PBE+D3(BJ) predicts that AlLiBr4 (Cmmm) has a CBM effective mass of 0.33 m0.